{"compound": "Ba3Ir2NaO9", "space_group": "P63/mmc", "method": "HSE06", "calculated E_gap [eV]": 1.06}
{"compound": "AgAl2Au4Zn", "space_group": "R-3m", "method": "r2SCAN", "atomic volume [Å^3/atom]": 16.3}
{"compound": "C5H4NI", "space_group": "Fdd2", "method": "r²SCAN+rVV10", "average QTAIM charge of C [e]": 0.16, "average QTAIM charge of H [e]": 0.07, "average QTAIM charge of N [e]": -1.31, "average QTAIM charge of I [e]": 0.20}
{"compound": "C28H28Cl2Sn2", "space_group": "P-1", "method": "r²SCAN+rVV10", "atomic volume [Å^3/atom]": 10.6}